Relaxed structures from a DFT study of these cases:
- a Si vacancy with added H near the interface of SiO2 on Si(001) (model 2)
- a Si vacancy near the interface of SiO2 on Si(001) (model 2)

They can include metastable forms and reference structures, such as a clean host or a free molecule. Learned potentials proposed many of the starting structures, and made any amorphous part.

A periodic cell (H7O84Si166, charge -1), relaxed in HSE06:
257
Lattice="12.1738 0 0 0 12.1738 0 0.0833 -0.0539 29.9199" pbc="T T T"
H 12.07 8.125 0.086
Si 9.022 6.906 0.236
Si 7.021 10.713 0.577
Si 4.099 5.224 0.68
O 7.811 7.887 0.705
Si 0.907 0.387 0.877
O 8.573 5.529 0.955
Si 10.038 2.982 1.141
O 3.875 6.769 1.096
Si 11.115 7.717 1.129
H 3.503 1.196 1.167
O 2.018 11.402 1.189
Si 4.891 1.72 1.256
Si 12.173 4.074 1.255
Si 10.889 11.614 1.32
O 2.959 9.07 1.917
Si 7.291 8.807 1.98
Si 6.129 0.016 2.25
Si 1.103 2.315 2.344
Si 8.709 4.562 2.273
Si 4.721 3.728 2.386
Si 3.521 7.622 2.444
Si 9.895 1.123 2.531
Si 12.019 6.04 2.503
Si 10.964 9.617 2.509
Si 2.487 10.532 2.492
Si 5.561 7.977 3.544
Si 6.71 4.235 3.573
Si 4.329 11.464 3.65
Si 7.901 0.63 3.681
Si 2.939 2.982 3.706
Si 1.769 6.651 3.729
Si 9.001 9.157 3.662
Si 11.618 1.79 3.922
Si 10.241 5.431 3.86
Si 0.608 10.193 3.865
Si 6.097 6.093 4.926
Si 3.65 1.136 5.005
Si 7.269 2.441 5.037
Si 2.36 4.812 5.075
Si 9.602 7.319 5.084
Si 4.912 9.685 5.055
Si 8.462 10.961 5.062
Si 10.932 3.63 5.202
Si 1.196 8.399 5.2
Si 0.016 12.078 5.17
Si 4.257 5.449 6.336
Si 5.447 1.787 6.401
Si 7.817 6.669 6.44
Si 3.075 9.065 6.437
Si 6.674 10.325 6.448
Si 10.302 11.513 6.449
Si 1.867 0.537 6.451
Si 9.07 3.008 6.469
Si 0.587 4.246 6.515
Si 11.471 7.854 6.458
Si 4.839 3.631 7.749
Si 9.692 1.17 7.806
Si 1.217 2.375 7.801
Si 8.453 4.846 7.81
Si 12.111 6.062 7.848
Si 3.644 7.239 7.774
Si 7.236 8.49 7.808
Si 10.91 9.689 7.809
Si 2.457 10.892 7.807
Si 6.049 12.134 7.794
Si 11.548 1.759 9.145
Si 9.076 9.078 9.145
Si 0.597 10.293 9.135
Si 7.865 0.568 9.156
Si 3.031 3.01 9.152
Si 6.63 4.23 9.169
Si 10.285 5.435 9.181
Si 1.803 6.681 9.153
Si 5.416 7.879 9.174
Si 4.25 11.511 9.193
Si 3.642 1.175 10.527
Si 7.207 2.375 10.516
Si 10.913 3.583 10.495
Si 2.406 4.847 10.497
Si 6.031 6.073 10.533
Si 9.698 7.286 10.522
Si 1.204 8.501 10.539
Si 8.486 10.907 10.494
Si 12.167 12.1 10.508
Si 4.798 9.672 10.579
Si 9.063 2.947 11.813
Si 0.574 4.218 11.826
Si 6.656 10.345 11.848
Si 10.333 11.469 11.85
Si 1.828 0.519 11.869
Si 4.214 5.438 11.9
Si 7.866 6.71 11.865
Si 11.53 7.912 11.873
Si 5.4 1.821 11.96
Si 2.979 9.052 12.002
Si 1.264 2.391 13.131
Si 8.417 4.796 13.1
Si 9.666 1.101 13.164
Si 12.106 6.058 13.165
Si 7.313 8.587 13.221
Si 4.727 3.65 13.335
Si 10.974 9.716 13.316
Si 6.001 12.111 13.26
Si 3.56 7.168 13.355
Si 2.41 10.912 13.358
Si 11.558 1.774 14.344
Si 10.222 5.41 14.407
Si 5.499 7.922 14.531
Si 7.853 0.507 14.566
Si 6.673 4.268 14.567
Si 2.833 3.169 14.696
Si 1.646 6.519 14.706
Si 9.124 9.177 14.676
Si 4.253 11.496 14.74
Si 0.587 10.353 14.773
Si 11.115 3.633 15.646
Si 7.449 2.436 15.824
H 3.852 5.46 15.812
Si 9.467 7.138 15.815
Si 12.166 0.191 15.945
Si 3.67 1.311 15.876
Si 6.468 6.249 15.865
Si 1.131 8.401 16.049
Si 4.878 9.593 16.091
Si 8.524 11.012 16.128
Si 0.981 4.72 16.29
O 7.97 6.701 16.455
Si 4.404 6.177 17.015
Si 5.574 1.985 17.141
Si 9.459 2.675 17.083
Si 11.493 7.232 17.131
Si 10.144 0.342 17.179
Si 1.787 1.068 17.238
O 12.208 5.788 17.236
Si 3.241 8.275 17.265
Si 6.772 10.011 17.503
O 5.378 3.39 17.94
Si 1.557 3.306 18.099
H 2.05 0.097 18.326
O 5.888 0.893 18.301
O 9.133 3.444 18.526
Si 4.351 4.458 18.573
O 11.168 7.595 18.685
O 10.396 10.1 18.775
O 2.951 3.706 18.867
O 3.069 8.497 18.895
Si 6.022 11.626 18.992
O 0.422 3.438 19.29
Si 10.653 11.631 19.26
Si 7.224 8.532 19.401
O 6.357 7.141 19.497
Si 10.343 8.677 19.522
O 4.594 11.227 19.648
O 8.805 8.214 19.671
O 12.168 11.803 19.84
O 4.96 4.942 19.994
Si 9.009 3.201 20.119
O 7.07 11.723 20.228
O 8.094 1.909 20.396
Si 2.998 8.267 20.49
O 9.68 11.964 20.52
Si 5.465 6.342 20.606
H 6.748 9.31 20.565
O 10.47 2.882 20.713
O 2.454 -0.022 20.795
Si 12.065 3.088 20.767
Si 8.237 0.395 20.93
O 8.346 4.432 20.95
O 1.502 7.806 20.916
O 11.151 8.914 20.896
O 4.153 7.23 20.979
Si 3.721 11.176 20.992
Si 0.881 0.181 21.08
O 3.231 9.667 21.248
O 0.595 1.743 21.302
Si 0.119 8.111 21.704
O 0.162 4.215 21.882
O 6.387 5.929 21.884
O 11.588 6.709 22.029
Si 7.42 4.73 22.255
O 4.6 11.588 22.277
H 8.105 0.321 22.388
O 0.553 11.568 22.437
O 6.667 3.359 22.701
Si 12 5.419 22.88
O 0.391 8.998 23.031
Si 0.106 10.504 23.539
O 8.293 5.172 23.555
O 5.034 1.532 23.667
O 1.146 5.784 23.718
Si 4.658 -0.025 23.778
O 10.71 10.775 23.823
Si 6.141 2.623 24.042
O 10.852 5.166 23.973
O 3.224 11.964 24.494
Si 9.451 4.752 24.61
O 5.762 11.395 24.669
O 9.553 3.148 24.8
O 8.229 10.584 24.815
O 7.325 1.863 24.856
O 5.585 6.337 24.936
O 0.971 10.706 24.901
O 5.452 3.731 24.98
O 3.209 5.217 25.03
O 6.321 8.859 24.97
Si 9.732 11.083 25.064
Si 1.624 5.389 25.19
O 9.634 0.517 25.287
Si 6.747 10.358 25.385
Si 8.815 1.898 25.492
Si 4.728 5.07 25.465
Si 2.413 11.06 25.545
O 0.954 3.964 25.62
Si 6.023 7.571 25.877
O 3.262 9.733 25.917
O 9.204 5.467 26.054
O 1.24 6.595 26.209
O 10.329 10.178 26.258
O 2.906 2.498 26.55
O 7.341 7.199 26.732
Si 1.365 2.912 26.787
O 0.452 1.552 26.867
O 4.813 7.885 26.898
O 6.678 10.497 27.015
O 2.196 11.808 26.96
O 8.736 2.196 27.074
O 4.755 5.101 27.08
H 3.597 2.581 27.211
Si 8.265 5.992 27.272
Si 3.709 8.982 27.288
O 12.016 8.488 27.523
Si 1.077 7.406 27.602
Si 11.141 9.868 27.603
Si 0.91 0.234 27.726
O 7.305 4.769 27.754
O 2.416 8.264 27.933
O 12.04 11.188 27.88
O 5.43 2.872 28.104
Si 5.768 4.465 28.145
O 1.134 3.692 28.165
O 5.496 0.249 28.301
O 4.423 10.005 28.333
Si 5.833 10.825 28.388
O 9.108 6.556 28.542
O 9.284 0.134 28.553
Si 8.855 1.693 28.587
O 0.904 6.264 28.753
O 10.02 9.782 28.792
Si 5.845 1.631 29.076
O 1.238 0.739 29.23
O 7.434 1.772 29.345
Si 1.288 4.776 29.33
O 9.842 2.63 29.451
O 5.458 5.097 29.59
Si 9.392 11.069 29.629
O 2.852 4.715 29.796
